{"formula": "MgCsP", "sg": "P4/nmm", "xc": "r2SCAN+rVV10", "average volume per atom [A^3/atom]": 28.4}